Formula  Symmetry  Method  Electron-phonon interaction constant λ
MoScC₂  #194  linear response in r²SCAN  2.71
Ru₂LaCP  #63  linear response in r²SCAN  0.30
Rh₂BaP₂  #139  linear response in PBEsol  0.49
Nb₂Rb₃O₆  #139  linear response in PBEsol  0.27
GaBa₅  #123  linear response in PBEsol  1.15
Li2RhAs  F-43m  linear response in PBEsol  1.15
Ti₃ON  #160  linear response in PBEsol  0.65
CdCu₂La₂  #127  linear response in PBEsol  0.68